DFT results

ordered PtS0.5Te0.5, freestanding sheet, +1% uniaxial strain along a shortest lattice vector; DFT (LDA) (remark: doubtful); work function φ 4.8 eV
CoNi2Cu2 [R-3m]; WC; DOS within ~0.2 eV of E_F 0.951 states/eV per atom; spin polarisation of the electronic states near the Fermi level -64.09 %; maximum site-projected spin moment 1.743 μB
ordered Sn0.5Ge0.5O2 [Pnc2]; vdW-DF-cx; calculated bandgap energy 1.4 eV
InSbSeTe2, freestanding sheet; WC (remark: doubtful); electron affinity 4.9 eV
ordered TiPtGe0.5Si0.5 [P-4m2], +0.75% biaxial strain in the (001) plane; B3LYP; calculated lowest direct band-gap energy E_dir 2.064 eV
ordered Al0.5Ga0.5Sb [P3m1]; DFT (LDA); minimum optical phonon frequency ω_min at the Γ point (imaginary modes negative) 41.74 cm-1
WMo2S6 [Cm], +0.75% uniaxial strain along [010]; PBE+D3(BJ); cell volume per atom 17 Å³/atom
ZrTiNbN3 [P3m1]; MACE-MPA-0 (machine-learned potential); bulk elastic modulus 269 GPa
NiWO4 [P2/c], spins alternating (001) planes; SCAN; net magnetization 0.0 μB/atom
NbSn3S8 [R-3m]; DFT-PBE; calculated bandgap energy 0.0 eV
lonsdaleite Ge; DFT-PBEsol; bulk elastic modulus 67 GPa; vs observed: Ge (diamond, Fd-3m): bulk modulus = 75 GPa (single crystal, adiabatic)
GeBiSbSe4 [I-4m2]; PET-OMAD-S (machine-learned potential); cell volume per atom 26 Å³/atom
CsBrF6 [R-3]; RPBE; calculated bandgap energy 4.1 eV
MgCo3Cr8O16 [P-4m2]; PBE+U; net magnetization 0.5 μB/atom
Pb3VMnO8 [R3m]; DFT-PBEsol; net magnetization 0.2 μB/atom
ordered In0.5Al0.5P [P-4m2], +2% uniaxial strain along [001]; DFT-PBE; cell volume per atom 24 Å³/atom
2H-WTe2; GW (G₀W₀@PBE); calculated lowest direct band-gap energy E_dir 1.379 eV
SrHfNi4Si4 [C2/m], +3% biaxial strain in the (010) plane; DFT-PBEsol; a-axis lattice constant 10.56 angstrom; b 3.788 angstrom; c-axis length 8.053 angstrom; density 6.821 g/cm³; average nearest-neighbor distance 2.404 angstrom; shortest center-to-vertex distance in the Hf coordination polyhedron 2.937 angstrom
cubic BaTiO3 [Pm-3m], -1.6% uniaxial strain along [110]; DFT-PBE; minimum optical phonon frequency ω_min at the Γ point (imaginary modes negative) -260.2 cm-1
ordered Sn0.5Ge0.5Se0.5Te0.5, freestanding sheet; DFT-r2SCAN; calculated bandgap energy 1.1 eV
La-123 (Ba2LaCu3O7); DFT-r2SCAN; cell volume per atom 14 Å³/atom
LiBSe2 [P3m1]; DFT-PBEsol (remark: doubtful: the gap is so narrow that the bands may be crossed or inverted); calculated lowest direct band-gap energy E_dir 0.086 eV
SnPbSi2O8 [Imm2]; mBJ; electron effective mass m* 0.30 m_0
Ca2LuCoO5 [Ima2]; PBE+U; maximum site-projected spin moment 2.880 μB
Ba3SrTe4 [Pm-3m]; DFT-PBEsol (remark: without LO-TO splitting); maximum zone-center phonon frequency (no LO-TO splitting) 111 cm-1
AlBN2 [P3m1], -1% biaxial strain in the (0001) plane; DFT-PBE; calculated bandgap energy 3.8 eV
TiCrN2 [P-3m1]; PET-OMat-S (machine-learned potential); bulk elastic modulus 226 GPa
Mn6ZnGeC2 [P4/mmm]; DFT-PBEsol; net magnetization 0.9 μB/atom
InGa3Te2Se2 [P3m1]; PBE+D3(BJ); formation energy per atom -0.4 eV atom⁻¹
ordered Sn0.5Si0.5S2 [P-4m2]; r2SCAN+rVV10; elastic stiffness coefficient c13 13.02 GPa; elastic stiffness coefficient c33 27.88 GPa; elastic stiffness coefficient c44 12.21 GPa; ν (Hill average) 0.267
ordered Ge0.5Si2.5N4 [Pm], -1% uniaxial strain along [010]; GFN1-xTB (tight binding); cell volume per atom 12 Å³/atom
CoPd [P-6m2], +2.4% uniaxial strain along [11-20]; DFT-PBEsol; cell volume per atom 13 Å³/atom